compound; symmetry; functional; result
ScMnGe; P-62m; r²SCAN; "first-neighbor distance r(Mn–Ge) 2.56 Å; first-neighbor distance r(Sc–Ge) 2.81 Å"
PdSnS; P2_13; r²SCAN; "first-neighbor distance r(Pd–S) 2.51 Å; first-neighbor distance r(Sn–S) 2.53 Å"
CeAc2N3; Cmc21; r²SCAN; "first-neighbor distance r(Ce–N) 2.34 Å; first-neighbor distance r(Ac–N) 2.54 Å"
Pt5Zn4Ga; P4/mmm; r²SCAN; "first-neighbor distance r(Pt–Zn) 2.65 Å; first-neighbor distance r(Pt–Ga) 2.66 Å"
CsInVCl6; P312; r2SCAN+U+rVV10; "first-neighbor distance r(V–Cl) 2.49 Å; first-neighbor distance r(In–Cl) 2.53 Å; first-neighbor distance r(Cs–Cl) 3.42 Å"
PbCd(SeO4)2; R-3; r²SCAN; "first-neighbor distance r(Se–O) 1.65 Å; first-neighbor distance r(Cd–O) 2.31 Å; first-neighbor distance r(Pb–O) 2.85 Å"
Co2RhPd; P4/mmm; r²SCAN; "first-neighbor distance r(Co–Rh) 2.59 Å; first-neighbor distance r(Co–Pd) 2.65 Å"
Cu7Au4Ge; P-1; r²SCAN; "first-neighbor distance r(Cu–Ge) 2.42 Å; smallest copper–copper separation d_min 2.50 Å; first-neighbor distance r(Cu–Au) 2.55 Å"
ammonium aluminum carbonate hydroxide; Pnma; r2SCAN+rVV10; "first-neighbor distance r(H–O) 0.97 Å; first-neighbor distance r(N–H) 1.03 Å; first-neighbor distance r(C–O) 1.27 Å; first-neighbor distance r(Al–O) 1.87 Å"
CsZnF4; C2/c; r²SCAN; "first-neighbor distance r(Zn–F) 1.84 Å; first-neighbor distance r(Cs–F) 3.03 Å"
SrMg16Al12; I-43m; r²SCAN; "smallest aluminum–aluminum separation d_min 2.75 Å; first-neighbor distance r(Mg–Al) 2.83 Å; smallest magnesium–magnesium separation d_min 3.00 Å; first-neighbor distance r(Sr–Al) 3.26 Å"
Pd2CuBi; P4/mmm; r²SCAN; "first-neighbor distance r(Pd–Cu) 2.67 Å; first-neighbor distance r(Pd–Bi) 2.95 Å"
NiMnO(BO3); Pc; r2SCAN+U; "first-neighbor distance r(B–O) 1.34 Å; first-neighbor distance r(Mn–O) 1.86 Å; first-neighbor distance r(Ni–O) 1.97 Å"
FrHF3; P2_1/c; r²SCAN; "first-neighbor distance r(H–F) 1.06 Å; smallest fluorine–fluorine separation d_min 1.51 Å; first-neighbor distance r(Fr–F) 3.04 Å"
C9H21AuBr5P; Cc; r2SCAN+rVV10; "first-neighbor distance r(C–H) 1.09 Å; first-neighbor distance r(C–P) 1.83 Å; first-neighbor distance r(Au–P) 2.35 Å; smallest bromine–bromine separation d_min 2.40 Å; first-neighbor distance r(Au–Br) 2.43 Å"
CaIn2Te4; Cccm; r2SCAN+rVV10; "first-neighbor distance r(In–Te) 2.79 Å; first-neighbor distance r(Ca–Te) 3.37 Å"
Ni14PtAu; Amm2; r²SCAN; "smallest nickel–nickel separation d_min 2.43 Å; first-neighbor distance r(Ni–Au) 2.52 Å; first-neighbor distance r(Ni–Pt) 2.52 Å"
MgFeGe2; Cmcm; r²SCAN; "first-neighbor distance r(Fe–Ge) 2.45 Å; first-neighbor distance r(Mg–Fe) 2.66 Å"
Ca4Au3Sn; R-3m; r²SCAN; "first-neighbor distance r(Ca–Au) 3.10 Å; first-neighbor distance r(Ca–Sn) 3.20 Å"
TaNb2B2; P4/mbm; r²SCAN; "smallest boron–boron separation d_min 1.87 Å; first-neighbor distance r(Nb–B) 2.45 Å; first-neighbor distance r(Ta–B) 2.52 Å"
Ti8CrBi2; Immm; r²SCAN; "first-neighbor distance r(Ti–Cr) 2.30 Å; smallest titanium–titanium separation d_min 2.72 Å; first-neighbor distance r(Ti–Bi) 2.97 Å"
Zr5TaRh6; C2/m; r²SCAN; "first-neighbor distance r(Ta–Rh) 2.65 Å; first-neighbor distance r(Zr–Rh) 2.70 Å"
Sr3Au4Zn4; Immm; r²SCAN; "first-neighbor distance r(Au–Zn) 2.57 Å; first-neighbor distance r(Sr–Au) 3.34 Å"
La4InSnO; Cmcm; r²SCAN; "first-neighbor distance r(La–O) 2.47 Å; first-neighbor distance r(La–In) 3.20 Å; first-neighbor distance r(La–Sn) 3.38 Å"
Mg3Ag4Ga4; C2/m; r²SCAN; "smallest gallium–gallium separation d_min 2.54 Å; first-neighbor distance r(Ag–Ga) 2.59 Å; first-neighbor distance r(Mg–Ag) 2.97 Å; first-neighbor distance r(Mg–Ga) 3.01 Å"
MgP4O6Cl10; P-1; r2SCAN+rVV10; "first-neighbor distance r(P–O) 1.46 Å; first-neighbor distance r(P–Cl) 1.98 Å; first-neighbor distance r(Mg–O) 2.00 Å"
Y4GeTeS2; P2/m; r²SCAN; "first-neighbor distance r(Y–S) 2.76 Å; first-neighbor distance r(Y–Ge) 2.86 Å; first-neighbor distance r(Y–Te) 3.02 Å"
ZnGaSn2; R3m; r²SCAN; "first-neighbor distance r(Zn–Ga) 2.81 Å; first-neighbor distance r(Zn–Sn) 2.83 Å"
Ti2CrSi2; P4/mbm; r²SCAN; "smallest silicon–silicon separation d_min 2.36 Å; first-neighbor distance r(Cr–Si) 2.49 Å; first-neighbor distance r(Ti–Si) 2.51 Å"
CsRbCO3; C2/c; r²SCAN; "first-neighbor distance r(C–O) 1.29 Å; first-neighbor distance r(Rb–O) 2.84 Å; first-neighbor distance r(Cs–O) 3.12 Å"
Mn2Ni3Pd3; Pmmm; r²SCAN; "first-neighbor distance r(Mn–Ni) 2.60 Å; first-neighbor distance r(Mn–Pd) 2.60 Å; first-neighbor distance r(Ni–Pd) 2.60 Å"
PdPt12Cu3; P4/mmm; r²SCAN; "first-neighbor distance r(Pt–Cu) 2.72 Å; smallest platinum–platinum separation d_min 2.72 Å; first-neighbor distance r(Pd–Pt) 2.74 Å"